Formula & Symmetry & System & Functional & Remark & Result \\
\hline
bare TiN(100) & - & reaction [C4H9S]* + MoCp2H2 → H* + [C4H9S]MoH(C5H5)2 (MoCp2H2 = bis(cyclopentadienyl)dihydridomolybdenum) at a full inhibitor layer of butanethiol (bound by BuSH → C4H9S* + ½ H2; 5.6 per nm²), less one molecule per cell,, 1.78 nm² cell, gas at 10 Pa & transition-state theory on rev-vdW-DF2//r2SCAN+rVV10 & not checked against measurements; a higher saddle may lie on the way; from a constrained structure, not a true saddle; the reference layer relaxed to a lower form; with estimated vibrations & Arrhenius activation energy of the reaction from the adsorbed state (250 °C) 2.76 eV; log10 of the rate constant of the reaction from the adsorbed state in s⁻¹ (250 °C) -14.3; log10 of the reaction probability per collision (250 °C) -28.1 \\
(100) surface of LiF & - & reaction Li* + F* + Hhfac(g) → Li(hfac)* + HF(g) at a top Li atom (originally bonded to 5 F), 1.18 nm² surface cell & HSE06-D3(BJ)//r2SCAN+rVV10 & not checked against measurements & reaction energy of the ligand's uptake 0.49 eV \\
InGaZnO$_{4}$ (space group R3m) with 4% Hf substitution on the Ga sublattice (4.9×10²⁰ cm⁻³) & - & layered Ga/Zn ordering, periodically repeated neutral impurities, r2SCAN lattice of the pure host crystal, spin-orbit coupling not included & DFT (r2SCAN) & not checked against measurements & Fermi level above the conduction band edge 0.775 eV \\
TaCl$_{4}$* → TaCl$_{3}$* + Cl* on the Si-terminated TaSi$_{2}$(10$\bar{1}$2) surface & - & - & rev-vdW-DF2 & this method puts whole depositions too far uphill; the surface itself rearranges & reaction energy (each species adsorbed separately) -0.72 eV \\
wurtzite ZnO & P63mc & Mg on Zn's site, neutral, 1e20 defects/cm³ & HSE06 (partly with r2SCAN force constants) + T-matrix and Boltzmann transport & the same calculation in r2SCAN missed its lab check & mean phonon-defect scattering rate from the force-constant change alone (1.5 THz) 0.042 ns⁻¹; mean phonon-defect scattering rate from the force-constant change alone (2 THz) 0.14 ns⁻¹; mean phonon-defect scattering rate from the force-constant change alone (3 THz) 2.2 ns⁻¹; mean phonon-defect scattering rate from the force-constant change alone (4 THz) 5.5 ns⁻¹ \\
bare W(110) & - & reaction CHO2* → H* + CO2 at a full inhibitor layer of HCOOH (bound by HCOOH → CHO2* + ½ H2; 7.4 per nm²), 1.48 nm² cell & transition-state theory on optB88-vdW//r2SCAN+rVV10 & r2SCAN+rVV10 missed its lab check on layers' densities and losses & Arrhenius activation energy of desorption of the gaseous product (250 °C) 1.24 eV; log10 of the rate constant of desorption of the gaseous product in s⁻¹ (250 °C) 5.1 \\
indium zinc oxide (amorphous, 1 In per 2 Zn) & - & Zn atom (neighbours O at 2.02, 2.04, 2.07, 2.11 and 2.13 Å; nearest metal Zn at 2.81 Å; 3.73 Å from the defect) at interstitial H (charge 0; as H on metal; nearest metals Zn at 1.7 Å, In at 2.1 Å, In at 2.5 Å, Zn at 2.9 Å and Zn at 3.0 Å) & LAK on r2SCAN geometries & a learned potential made the glass; the structure isn't a minimum in HSE06; this form is never the stable one in HSE06 & net s spin on the atom (in its PAW sphere) -0.002 electrons; net p spin on the atom (in its PAW sphere) -0.001 electrons; net d spin on the atom (in its PAW sphere) 0.010 electrons \\
amorphous indium gallium zinc oxide with an atomic ratio of In:Ga:Zn = 4:1:1 & - & Zn atom (bonded to 4 O at 1.92 to 2.15 Å), non-defective cell, melt-quench realization 2 & r2SCAN with semicore states & such values missed their lab check; a learned potential made the glass; the sign means little, as η is near 1 & quadrupole coupling C_Q of ⁶⁷Zn -15.9 MHz \\
perovskite KNbO3 & - & (001) film at 0% biaxial strain, space group R3m, pseudocubic axes a ≤ b, single domain at 0 K and fixed strain & DFT (LDA) & the same calculation in r2SCAN+rVV10 missed its lab check; seems to include a switch that may be irreversible; the cell is polar, so this may be a frozen ferroelectric's response & permittivity between fields of ±1 MV/cm (normal to the film) 266; polarization induced by 1 MV/cm (normal to the film, in the stiffer sense) 5.07 μC/cm²; energy density stored at 1 MV/cm (normal to the film, in the stiffer sense) 2.30 J/cm³ \\
excess Cu atom in non-crystalline Al$_{3}$O$_{3}$N & - & charge: +1, configurational average over supercells & HSE06 on r2SCAN geometries & not checked against measurements; a learned potential made the glass & barrier to migrate 10 Å from its lowest site 2.41 eV \\
clean Cu(111) & - & NH3 adsorbed on a full inhibitor layer of aniline (bound by aniline → C6H6N* + ½ H2; 5.4 per nm²), 1.48 nm² supercell & r2SCAN+rVV10 & the reference surface relaxed to a lower form & change in the cell's dipole moment on adsorption (positive if its positive end points outward) 0.10 e Å; change in work function on adsorption -0.13 eV; zero-point correction to the adsorption energy 0.16 eV; harmonic entropy of adsorption (250 °C, 1 bar) -163 J/(mol K) \\
Al2 Cu1 & I4/mcm & Al vacancy defect & PBEsol + defect scattering theory & not checked against measurements & residual resistivity in the dilute limit (averaged over directions) 6.10 μΩ cm per at.% \\
diamond cubic Si & Fd-3m & Ge on Si's site next to S on Si's site, charge +2 & DFT (r2SCAN) & such values missed their lab check; one k-point can split like atoms by about 0.3 eV; the frozen core may make Si's shifts 10 to 20% too large & initial-state Si 2p binding-energy shift from the perfect crystal (mean over 3 atoms 3.0 Å from the defect's centre) 0.71 eV; initial-state Si 2p binding-energy shift from the perfect crystal (mean over 3 atoms 3.1 Å from the defect's centre) 1.57 eV; initial-state Si 2p binding-energy shift from the perfect crystal (mean over 4 atoms 4.0 Å from the defect's centre) 0.64 eV; initial-state Si 2p binding-energy shift from the perfect crystal (mean over 3 atoms 4.8 Å from the defect's centre) 0.49 eV; initial-state Si 2p binding-energy shift from the perfect crystal (mean over 3 atoms 4.9 Å from the defect's centre) 0.60 eV \\
low-density amorphous structure of InGaZnO$_{4}$ at 4.75 grams per cubic centimetre & - & O atom (bonded to 1 In, 1 Ga and 1 Zn; 3.59 Å from the defect) at interstitial H (charge -1; as H on metal; nearest metals In at 1.9 Å, In at 2.1 Å, In at 2.8 Å, In at 2.8 Å and Zn at 2.9 Å) & LAK on r2SCAN geometries & such values missed their lab check; a learned potential made the glass; the structure isn't a minimum in HSE06; usually not the lowest form at this charge & quadrupole coupling C_Q of ¹⁷O 3.74 MHz \\
hydroxyl-covered monoclinic HfO$_{2}$($\bar{1}$11) with OH densities of 2.3 nm⁻² (terminal) and 2.3 nm⁻² (bridging) & - & surface O atom (bonded to Hf, and to Hf of the adsorbate; accepting an H bond from O; 0.1 Å above the adsorbate-free surface's top heavy atom) beside the adsorbed product of the step O-H* + Hf(MeCp)2Me(OMe) → O-Hf(MeCp)2Me* + MeOH, coverage = 0.76/nm2 & PBEsol ΔSCF on r2SCAN+rVV10 geometries & its lab check passed, but had no case like this; the product may have lower forms & core-level O 1s binding energy (from the vacuum level of the adsorbate-free surface, calibrated to one measured line) 534.72 eV; core-level O 1s binding-energy shift (relative to the substrate's own line) -0.63 eV \\
SiH$_{2}$I$_{2}$(ads) → SiHI$_{2}$(ads) + H(ads) on Si-terminated IrSi(011) (axes b < a < c) & - & - & rev-vdW-DF2 & it probably has a faster way to split & Si-H distance in the transition state (breaking bond) 1.57 Å; magnitude of the transition state's imaginary frequency (rigid slab) 65 cm-1; net Bader charge on the adsorbate in the transition state 0.09 e; zero-point correction to the forward barrier -0.02 eV \\
amorphous Ta$_{2}$O$_{5}$ with a surface OH density of 4.7 nm⁻² & - & band of the bend of OH bonded to Ta (the highest in wavenumber of 3 such; one mode per cell), cell area 1.3 nm² & DFT-PBEsol & not checked against measurements; one small patch, and a learned potential made the glass; rough, from few k-points & infrared intensity (per cell, summed over both in-plane directions) 73 km/mol \\
Al1 N1 & P6$_{3}$mc & wurtzite, uniaxial strain perpendicular to the (11$\bar{2}$0) plane, in-plane lattice parameters fixed & DFT (r2SCAN) & - & distance between the Al-N neighbours that the load stretches most (at 0% tensile strain) 1.887 Å; distance between the Al-N neighbours that the load stretches most (at 1.2% tensile strain) 1.897 Å; distance between the Al-N neighbours that the load stretches most (at 3% tensile strain) 1.913 Å; distance between the Al-N neighbours that the load stretches most (at 6% tensile strain) 1.942 Å; distance between the Al-N neighbours that the load stretches most (at 9% tensile strain) 1.973 Å; distance between the Al-N neighbours that the load stretches most (at 12% tensile strain) 2.008 Å \\
gaseous Hf(MeCp)(NMe2)2⁺ & - & singlet, cation of: bis(dimethylamido)(methylcyclopentadienyl)hafnium & ωB97X-D3(BJ) & - & Hirshfeld charge on the Hf atom 0.81 e; Hirshfeld charge on the methylcyclopentadienyl ligand 0.19 e; least positive Hirshfeld charge on one dimethylamido ligand -0.04 e; most positive Hirshfeld charge on one dimethylamido ligand 0.04 e \\
self-supporting (101)-cut sheet of tetragonal anatase (I41/amd) TiO$_{2}$ made up of 2 layers of cations & - & clean surface & one-shot HSE06 on r2SCAN+rVV10 orbitals and geometries & not checked against measurements; the k-mesh can miss a band edge & ionisation energy (mean of both faces) 8.71 eV \\
α-quartz SiO2(0001) with 9.7 geminal silanols per nm² & - & etch step (*O)SiF3 + MeOH(g) → *OH + SiF3(OCH3)(g) (MeOH breaking the last Si-O back bond; once the site has reacted with 1 HF), 1.44 nm² cell & r2SCAN+rVV10 & - & length of the new O-H bond in the product 0.97 Å \\
Ni3ZnB2 & C2/m & r2SCAN structure, axes b < c < a & PBEsol + Boltzmann transport with a constant relaxation time & the same calculation in r2SCAN missed its lab check on Hall coefficients for a constant mean free path & ordinary weak-field Hall coefficient at 295 K (negative if electron-like) (averaged over directions) 0.812 ×10⁻¹⁰ m³/C \\
initially clean amorphous Al$_{2}$O$_{3}$ with 2.7 O atoms per nm² each replaced by 2 F & - & 1.11 nm² surface cell & HSE06//r2SCAN+rVV10 & a rebuilt layer, which a real surface needn't reach; one patch of a glass that a learned potential made; the slab may be too thin & shift of the vacuum level from the unmodified surface (against the potential deep in the slab) 1.29 eV \\
substitutional Ga atom in the top layer of Ru(0001) & - & - & r2SCAN+rVV10 on rescaled rev-vdW-DF2 geometries & the same calculation in rev-vdW-DF2 missed its lab check on pure metals & substitution energy (Ga taken from gaseous GaH3 minus 3/2 H2, Ru returned to solid Ru) -3.19 eV; segregation energy (from the like site 4.2 Å deep, negative if this site is favored) -1.53 eV \\
amorphous indium gallium zinc oxide with an atomic ratio of In:Ga:Zn = 3:1:2 & - & O atom (bonded to 3 In; to 4 In without the defect; 2.20 Å from the defect) at an O vacancy (charge 0; the missing O was bonded to 3 In and 1 Zn; nearest metals Zn at 1.6 Å, In at 1.9 Å, In at 2.5 Å, In at 2.9 Å and In at 3.1 Å) & DFT (r2SCAN) & not checked against measurements; a learned potential made the glass; it may ionize in a larger cell; with the core hole its sign may differ & initial-state O 1s binding-energy shift (relative to its element's mean in the defect-free film) -0.13 eV; initial-state O 1s binding-energy shift (relative to the same atom without the defect) -0.34 eV \\
FeSi-type RuSi & P213 & interstitial Ti & DD-RSH-CAM & the guest may have taken a host atom's site & distance from the Ti atom to its nearest neighbour, Si (charge +2) 2.43 Å \\
dissociation of SnF$_{2}$(NH$_{2}$)$_{2}$ into SnF(NH$_{2}$)$_{2}$ and F in the gas phase & - & - & r2SCAN-D4//ωB97X-D3(BJ) & not checked against measurements & bond dissociation energy at 0 K 4.72 eV \\
reaction intermediate of Ga(CH$_{3}$)$_{3}$ + TiCl$_{4}$ → Ga(CH$_{3}$)$_{2}$Cl + Ti(CH$_{3}$)Cl$_{3}$ (ligand exchange, gas phase) & - & spin multiplicity 1, containing both the breaking and the forming bonds & ωB97X-D3(BJ) & - & entropy at 298 K and 1 bar relative to the separated reactants -172.8 J/(mol K); Ga-Ti distance (additional bond between the two reactants) 2.73 Å; Ga-Ti Mayer bond order (additional bond between the two reactants) 0.21; C-Ti distance (additional bond between the two reactants) 2.94 Å; C-Ti Mayer bond order (additional bond between the two reactants) 0.17; total Hirshfeld charge on the first reactant's atoms 0.12 e \\
wurtzite GaN & P63mc & interstitial B, charge +3, no free-carrier scattering, 1e20 defects/cm³, averaged over directions & r2SCAN + T-matrix and Boltzmann transport & this method missed its lab check on dopants that give free carriers; the defect's scattering is probably a little low & lattice thermal conductivity at 200 K 96.0 W/(m K); lattice thermal conductivity at 400 K 56.2 W/(m K); lattice thermal conductivity at 600 K 42.9 W/(m K) \\
gas-phase dissociative electron attachment e⁻ + SiMe2(OH) → SiMe(OH)⁻ + CH3 & - & - & PBE0-D3(BJ)//ωB97X-D3(BJ) & not checked against measurements & thermochemical threshold energy at 0 K 2.21 eV \\
interstitial O near the a-HfO$_{2}$/a-InGaZn$_{4}$O$_{7}$ interface & - & 3.3 Å into the amorphous InGaZn4O7 from interface 1, bonded to 1 O + 2 Zn at charge 0, bonded to 1 Hf + 3 Zn at charge -2 & HISS & one site in one model; includes a wider rearrangement of the stack; the defect moves or rebonds away from this site; not converged with the cell's size; its depth differs with its charge; the same calculation in HSE06 missed its lab check & transition level above valence band of amorphous InGaZn4O7 (0/-2) 1.98 eV \\
gas-phase ion-pair formation e⁻ + Mo(cod)(CO)3 → Mo(cod)(CO)2⁻ + CO⁺ + e⁻ & - & cod: 1,5-cyclooctadiene & ωB97M-V//ωB97X-D3(BJ) & not checked against measurements & thermochemical threshold energy at 0 K 14.98 eV \\